Calculated properties

amorphous AlOF, reaction Al(PMe3)* + 3 F* → Al vacancy + AlF3(PMe3)(g) at a top Al atom (originally bonded to 4 F and 2 O), in a rebuilt form of the surface, 1.39 nm² cell | r²SCAN+rVV10 (remark: not checked against measurements; a state may be metastable; one site of one small amorphous model) | E_des of the etch product: 4.91 eV
hydrogenated amorphous silicon carbonitride (a-SiCN:H, 39 at.% H, Si36N22C28H54 cell), reaction Si-H + HCl → Si-Cl + H2 of one molecule with one Si-H bond, at one Si–H bond of length 1.5 Å chosen for a low saddle-point energy, with nearest neighbours 1 H, 2 N and 1 C for the attacked atom and 1 Si for the leaving atom | transition-state theory on r²SCAN+rVV10 (remark: not checked against measurements; the glass is a bond-switching model; no tunnelling or back reaction) | log10(A/s⁻¹) at 25 °C (ZPE term included in A): 13.8 | lg k at 400 °C (rate constant k in s⁻¹, reactant molecule already beside the bond): 11.8 | log₁₀ k_eff (effective rate per bond in s⁻¹, equilibrium with 1 bar gas, 400 °C): 1.5 | log10(A/s⁻¹) at 400 °C (ZPE term included in A): 13.8 | lg k at 900 °C (rate constant k in s⁻¹, reactant molecule already beside the bond): 12.7 | log₁₀ k_eff (effective rate per bond in s⁻¹, equilibrium with 1 bar gas, 900 °C): 3.6
brookite TiO2:Zr (6 Zr_Ti in 8 f.u.), a single unstressed quasi-random cell | r²SCAN+rVV10 (remark: this method missed its lab check; the brookite cell is probably only metastable; these methods wrongly put other TiO2 phases below rutile; the brookite cell's phonons weren't tested) | E_rel (rutile reference): -5.3 meV per formula unit
zinc-blende GeSi (F-43m, No. 216), Si-site Ga (Ga_Si), ordered cell, defect charge -1, defect density 1e20 cm⁻³, scattering by free carriers not included | r²SCAN + T-matrix and Boltzmann transport (remark: this method missed its lab check on dopants that give free carriers; the real, disordered material conducts heat much less well) | 200 K lattice thermal conductivity: 104 W/m·K | 400 K lattice thermal conductivity: 57.5 W/m·K | 600 K lattice thermal conductivity: 41.2 W/m·K
CoSi2 (Fm-3m), Mg on Co's site, rich limits set by the pure elements or spontaneous vacancies, ignoring other compounds | optB86b-vdW on r²SCAN geometries (remark: not checked against measurements) | E_sol(Mg), Co-rich, μ_Mg = E_bulk(Mg): 3.61 eV | E_sol(Mg), Si-rich, μ_Mg = E_bulk(Mg): 2.27 eV
bare Mo(110), ordered monolayer of the carboxylic acid C5H10O2 (R-COOH → RCOO* + ½ H2, R = butyl), 4.77 molecules per nm², 1 per cell | rev-vdW-DF2 (remark: not checked against measurements) | bare-surface work function Φ0: 4.83 eV
gas-phase reaction AlF3(py) → AlF3 + pyridine, py: pyridine | PBE0-D3(BJ) (remark: this method missed its lab check) | bond dissociation enthalpy (BDE) at 298 K: 180.6 kJ/mol | entropy of reaction at 298 K and 1 bar: 151 J/(mol K)
Σ43 (761)[-111] symmetric tilt grain boundary in fcc Rh | r²SCAN (remark: a lower structure may exist; may depend on the cell's size) | radius of the largest empty sphere, measured to the nearest atom center: 2.06 Å
interstitial O2 in a-InGaZnO with In:Ga:Zn = 3:2:1, site bordering a void, geometry at charge 0: spin-triplet O2, both O atoms without metal bonds | HSE06 (relaxed in HSE06) (remark: a learned potential made the glass; not checked against measurements, and a related check on crystals missed; one site in one model) | transition level ε(0/2−) measured down from the CBM: 0.55 eV | transition level ε(0/−) measured down from the CBM: 0.66 eV | transition level ε(−/2−) measured down from the CBM: 0.44 eV
Pca2₁ HfO2 with Y on 6.25% and Ta on 6.25% of the cation sites, zero stress, single Hf28Y2Ta2O64 SQS, single domain, axis 1 ∥ long axis, axis 3 ∥ P (fluorite reference) | HSE06 (remark: not checked against measurements) | piezoelectric modulus e33: -1.31 C/m2 | piezoelectric modulus e31: -1.96 C/m2 | piezoelectric modulus e32: -1.42 C/m2 | piezoelectric modulus e15: -0.31 C/m2 | piezoelectric modulus e24: 0.57 C/m2
CH3CHO on Cu(111) | optB88-vdW//rev-vdW-DF2 (remark: the same calculation in rev-vdW-DF2 missed its lab check) | adsorption energy E_ads (negative = bound): -0.41 eV | reaction energy to form it from the gases CH4, H2O and H2: 2.08 eV
PH3 on free-standing graphene, adsorbed as the whole molecule, 0.77 per square nanometre | r²SCAN+rVV10 | distortion energy of the surface on adsorption: 0.00 eV | adsorbate strain energy (distortion/interaction analysis): 0.00 eV | interaction energy between the deformed adsorbate and the deformed surface: -0.19 eV | dispersion component of the adsorption energy from the nonlocal correlation functional: -0.11 eV | zero-point vibrational energy difference upon adsorption: 0.03 eV | maximum adsorbate vibrational wavenumber (harmonic approximation): 2396 cm⁻¹